DFT results

formula & theory & remark & result \\
\hline
Zr3Pt electrode on a-SiO2 & DFT (r2SCAN) & a learned potential made the glass & effective metal work function 3.68 eV; vacuum work function of the electrode cleaved from the insulator 3.29 eV; unrelaxed work of separation 2.98 J/m^2 \\
Hf3Ru on amorphous ZrO2 & DFT (r2SCAN) & a learned potential made the glass; this method failed a lab check: effective work function on HfO₂ & effective metal work function 3.68 eV \\